BiInS3 (Ama2) was studied in r2SCAN+rVV10, where its d_NN(In–S) equals 2.55 angstrom and its d_NN(Bi–S) equals 2.67 angstrom.
Mobile electrons in C10H24BrN2NaO5 (C2) was studied in HSE06 + spin-orbit coupling, where its Seebeck coefficient (1e+18 cm⁻³ doping, 900 K) equals -742 uV/K, its Seebeck coefficient (1e+19 cm⁻³ doping, 900 K) equals -544 uV/K, its Seebeck coefficient (1e+20 cm⁻³ doping, 900 K) equals -348 uV/K and its Seebeck coefficient (1e+21 cm⁻³ doping, 900 K) equals -166 uV/K.
Within r2SCAN+rVV10, ordered Mg0.5Zn0.5Te (R3m) is found to have a Mg RMS displacement per axis at 298 K of 0.137 angstrom, a Zn RMS displacement per axis at 298 K of 0.133 angstrom and a Te RMS displacement per axis at 298 K of 0.120 angstrom.
Within DFT (r2SCAN), Sr4Sn4O11 (P1) is found to have a max. EO coefficient r_ij of 71.1 pm/V, a maximum electro-optic figure of merit n³r of 878 pm/V and a maximum electro-optic figure of merit n³r/ε (ε along the field) of 31.6 pm/V.